Crystal; Space group; System; Functional; Remark; Result
decomposition of surface-bound CH₃CH(CH₃)OH to surface-bound CH₃CH(CH₂)OH and H on Rh(111) with 6.0 coadsorbed Cl atoms per nm²; -; 1.01 nm² cell; RPBE//rev-vdW-DF2; any barrier to entering the layer is left out; energy of the transition state relative to the gas-phase reactant 1.36 eV
Cu(hfac)(cod) adsorbed on Al/Cu-terminated η2-CuAl(001) (axes b < c < a); -; cod: 1,5-cyclooctadiene, hfac: hexafluoroacetylacetonate; rev-vdW-DF2; "an adsorbed state has a lower form, perhaps behind a barrier; some starts fell apart, so it may be short-lived"; "shortest bond from adsorbate Cu to surface Al 2.99 Å; shortest bond from adsorbate O to surface Al 1.84 Å; shortest bond from adsorbate C to surface Al 2.18 Å; longest Cu-C bond length within the adsorbate 2.04 Å; longest C-C bond length within the adsorbate 1.54 Å; longest Cu-O bond length within the adsorbate 2.05 Å"
baddeleyite-type hafnium oxide; -; Nb incorporated on the Hf sublattice complexed with F in an interstitial position, charge 0; DFT (r2SCAN); -; "Bader charge of O (one atom 1.1 Å from the defect's centre) -1.19 e; Bader charge of O (one atom 2.0 Å from the defect's centre) -1.34 e; Bader charge of Hf (one atom 2.2 Å from the defect's centre) 2.67 e; Bader charge of O (one atom 2.2 Å from the defect's centre) -1.24 e; Bader charge of O (mean over 2 atoms 2.6 Å from the defect's centre) -1.29 e; Bader charge of Hf (one atom 2.6 Å from the defect's centre) 2.68 e"
cadmium-doped cubic BN (space group F-43m), 3.12% B-site substitution, 2.7×10²¹ cm⁻³; -; periodic array of neutral dopants, at the undoped r2SCAN lattice, no spin-orbit coupling; DFT (r2SCAN); not checked against measurements; "shift of the conduction band edge on doping (aligned at the host's cores) 0.157 eV; spectral weight kept by the conduction band edge 91 %; share of the conduction band edge on Cd 6.2 %; spin splitting of the conduction band edge (minority minus majority) 0.013 eV"
Mo(NH)(PF₃)₄* → Mo(NH)(PF₃)₃* + PF₃* on the Mo/N-terminated β-Mo₂N(001) surface; -; -; harmonic transition-state theory on optB88-vdW//rev-vdW-DF2; "the same calculation in rev-vdW-DF2 missed its lab check on barriers; further bonds break past the saddle"; log10 of the backward rate constant in s⁻¹ (300 °C, per site at unit coverages) 7.8
the gas-phase protolysis Pt(MeCp)(CH3)3 + CH3SH → Pt(CH3S)(MeCp)(CH3)2 + CH4; -; -; ωB97M-V//ωB97X-D3(BJ); this method missed its lab check on activation energies; activation enthalpy at 298 K (from separated reactants, singlet path) 140.8 kJ/mol
a-In–Ga–Zn–O with cation ratio In:Ga:Zn = 1:1:2; -; "O atom (bonded to 4 Zn; 2.91 Å from the defect) at an O vacancy holding two H (charge +2; as one H on metal and a hydroxyl; the missing O was bonded to 1 In, 1 Ga and 2 Zn; nearest metals Zn at 2.0 Å, Zn at 2.0 Å, In at 2.2 Å, Ga at 2.4 Å and Zn at 3.4 Å)"; LAK on r2SCAN geometries; "such values missed their lab check; a learned potential made the glass"; quadrupole coupling C_Q of ¹⁷O 2.74 MHz
(100) germanium with a 2×1 dimer reconstruction and every dimer atom singly H-terminated; -; etch step (*Ge)2(*GeH)Ge(OCH3) + H2O(g) → (*Ge)2Ge(OCH3)(OH) + *GeH2 (H2O breaking the Ge-Ge dimer bond), 1.28 nm² cell; r2SCAN+rVV10; -; "change in the cell's outward dipole (at the transition state, from the surface before the step) 0.29 e Å; Hirshfeld charge of the reacting O atom (at the transition state) -0.18 e; Hirshfeld charge of the reacting H atom (at the transition state) 0.11 e; change in the cell's outward dipole (with the products adsorbed, from the surface before the step) 0.15 e Å"
bare In0.5Ga0.5As(110); -; O atom (bonded to Ru, and to As and In of the surface) of intact adsorbed RuO4, coverage 0.69 per nm²; PBEsol ΔSCF on r2SCAN+rVV10 geometries; "not checked against measurements; the alloy is an ordered stand-in; a bond of the surface opens; less sure, as electrons probably drifted into a level that the hole pulls down"; core-level O 1s binding-energy shift (relative to O bonded to Ru in gaseous RuO4) -3.39 eV
cubic boron arsenide; -; Bi incorporated on the B sublattice, in its lowest form at each charge; hybrid DFT (HSE06); not checked against measurements; "relaxation volume (charge 0) 27.9 Å³; slope of the formation energy with tensile biaxial strain in the (001) plane (charge 0) -386 meV/%; slope of the formation energy with tensile strain under uniaxial stress along [110] (charge 0, minimum over orientations) -215 meV/%; slope of the formation energy with tensile strain under uniaxial stress along [110] (charge 0, maximum over orientations) -164 meV/%"
zinc-blende InP; F-43m; O on P's site next to S on P's site, charge +1, spin 1/2, about Cs symmetry, nucleus: In with 1 O at 2.30 Å and 3 P at 2.57 to 2.59 Å, 3.74 Å from the atom with the most spin, mean of 2 alike; PBEsol on HSE06 geometries; this charge is never the stable one; net spin on the atom (in its Voronoi cell) 0.066 electrons
Ta_3 cluster on clean Si-Co-Si-trilayer-terminated CoSi₂(111); -; lowest form found, unreacted with the surface; RPBE; "the same calculation in r2SCAN+rVV10 missed its lab check; a much lower form counts as reacted only by a slightly stretched bond; rests on an intact structure that is metastable against reacting with the surface"; "binding energy per atom against isolated adatoms (positive if bound) -0.63 eV; energy to detach one atom as an isolated adatom 0.29 eV; energy per atom relative to the bulk metal 0.59 eV; binding energy per atom against free atoms (positive if bound) 6.88 eV"